DFT results

| Crystal | Symmetry | System | lab value | Method | Remark | Result |
|---|---|---|---|---|---|---|
| spinel CuGa2O4 | Fd-3m | - | - | PBEsol+SOC | - | density of states N(E) averaged over approximately EF ± 0.4 eV 0.495 states/eV per atom; maximum local spin moment 0.611 Bohr magnetons; largest magnitude of the atomic orbital moment μL 0.136 Bohr magnetons |
| orthorhombic CdZn4S3Te2 | Imm2 | - | - | Stillinger-Weber (force field) | - | cell volume per atom 24.2 Å^3/atom |
| cubic CrCo2Zn | Fm-3m | - | - | GGA-PBEsol | - | theoretical band gap Eg 0.00 eV |
| trigonal HfZr3Se6Te2 | P3m1 | under biaxial strain of +1.5% in the (0001) plane | - | HSE06+D3(BJ) | - | theoretical band gap Eg 0.00 eV |
| tetragonal BaYSb | P4/nmm | - | - | PET-OMat-S (machine-learned potential) | - | bulk elastic modulus 30 GPa |
| orthorhombic CuGeO3 | Pmma | +0.5% biaxial strain in the (001) plane | - | PBEsol+SOC | not the ground state | maximum local spin moment 0.613 Bohr magnetons; largest magnitude of the atomic orbital moment μL 0.058 Bohr magnetons |
| SnCSi6 | Pmm2 | - | - | r²SCAN | - | cell volume per atom 18.5 Å^3/atom |
| KAuCl2 | C2/m | - | - | r²SCAN | - | cell volume per atom 37.7 Å^3/atom |
| tetragonal HfNi2P2 | I4/mmm | - | - | HSE | - | c33 315.0 GPa; c44 71.24 GPa; ν_VRH 0.339; longitudinal sound velocity vl (polycrystalline) 5.673 km s⁻¹; shear sound speed (polycrystalline) 2.801 km s⁻¹; Debye temperature from elastic constants 401.9 K |
| RbLiSe | P4/nmm | - | - | revPBE0 | - | theoretical band gap Eg 4.15 eV |
| orthorhombic Ac4N2O2BrCl | C222 | - | - | r²SCAN | - | electron effective mass m* 0.39 m_e |
| rhombohedral Mg5STe4 | R3m | - | - | r²SCAN | - | formation energy -1.14 eV per atom |
| rhombohedral CaB2HfO6 | R-3c | under biaxial strain of -2.4% in the (0001) plane | - | PBE0+SOC | - | theoretical lowest direct bandgap 7.703 eV |
| Rb3CdH5 | I4/mcm | +0.8% biaxial strain in the (001) plane | - | GGA-PBEsol | - | E(ε) − E(0) 0.200 meV/atom; average in-plane normal stress (+ tensile, − compressive) 0.192 GPa |
| tetragonal ZnAl2Se4 | I-42m | under biaxial strain of +2% in the (110) plane | - | PET-MAD-S 1.6+D3(BJ) (machine-learned potential) | - | E(ε) − E(0) 6.548 meV/atom; average in-plane normal stress (+ tensile, − compressive) 2.131 GPa |
| ScAgCuSi | F-43m | - | - | GGA-PBEsol | - | bulk elastic modulus 120 GPa |
| wurtzite MgSe | P63mc | - | - | GGA-PBEsol | - | lowest q = 0 optical phonon frequency ν_opt (minus sign if imaginary) 53.96 cm-1 |
| rhombohedral Pb3SnSe4 | R-3m | under biaxial strain of -2% in the (0001) plane | - | DFT-LDA | without LO-TO splitting | top zone-centre optical mode 165 cm-1 |
| tetragonal Au3SbSe4 | I-42m | - | - | GGA-PBEsol | - | lowest q = 0 optical phonon frequency ν_opt (minus sign if imaginary) 16.04 cm-1 |
| tetragonal Mo2Si | I4/mcm | - | - | r²SCAN | - | lattice constant a 5.933 angstrom; c-axis length 4.918 angstrom; ρ 8.441 g/cc; average nearest-neighbor distance ⟨dNN⟩ 2.522 angstrom; average bond length from Si to its 10 closest atoms 2.534 angstrom |
| NbVIr2O8 | Immm | - | - | SCAN | - | magnetic moment 0.06 Bohr magnetons per atom |
| tetragonal TaNbSi2P2 | P4mm | - | - | PET-OMAD-S (machine-learned potential) | without LO-TO splitting | top zone-centre optical mode 463 cm-1 |
| W2VC2Si | Amm2 | - | - | PBEsol+DMFT | - | largest screened d-shell local moment in the paramagnetic phase 0.248 Bohr magnetons; largest instantaneous d-shell magnetic moment 1.817 Bohr magnetons; quasiparticle mass enhancement 1.146 |
| rhombohedral InAl4N3As2 | R3m | - | - | r²SCAN | without LO-TO splitting | top zone-centre optical mode 718 cm-1 |
| trigonal Ca2MgSe3 | P-3m1 | using the Ca2MgS3 cell parameters | - | GGA-PBEsol | - | static εr 11.0 |
| rhombohedral Y3Se2SF3 | R32 | - | - | HSE | - | hole conductivity effective mass (directional harmonic mean) 0.536 m_e; alloy formation enthalpy from the P-6m2 parent compounds YSeF and YSF 6.896 meV/atom |
| orthorhombic SrPtBi2 | Cmmm | - | - | r²SCAN | - | density of states N(E) averaged over approximately EF ± 0.2 eV 0.179 states/eV per atom; GH 16.99 GPa; aggregate Young's modulus Y (VRH) 46.05 GPa; ν_VRH 0.355; longitudinal sound velocity vl (polycrystalline) 2.785 km s⁻¹; shear sound speed (polycrystalline) 1.321 km s⁻¹ |
| BaMgGaSn2 | I-4m2 | - | - | SevenNet-0 (machine-learned potential) | - | c44 1.71 GPa; ν_VRH 0.436; longitudinal sound velocity vl (polycrystalline) 2.699 km s⁻¹; shear sound speed (polycrystalline) 0.907 km s⁻¹; Debye temperature from elastic constants 99.72 K |
| monoclinic CaAs3 | C2/m | - | - | HSE | without LO-TO splitting | top zone-centre optical mode 261 cm-1 |
| Zr2CN | P3m1 | on the lattice of Ti2CN | - | r2SCAN+SOC | - | theoretical band gap Eg 0.00 eV |
| chalcopyrite AgAlSe2 | - | uniaxial strain ε = +1% along [001] | unstrained AgAlSe2 (chalcopyrite, I-42d): refractive index 2.47 | HLE16 | - | mean clamped-ion dielectric constant 4.887; isotropically averaged refractive index n(λ → ∞) 2.211 |
| rhombohedral Mg3Al2O6 | R3m | - | - | GGA-PBEsol | - | hole conductivity effective mass (directional harmonic mean) 3.014 m_e; GH 54.27 GPa; aggregate Young's modulus Y (VRH) 146.2 GPa; c11 237.3 GPa; c12 147.6 GPa |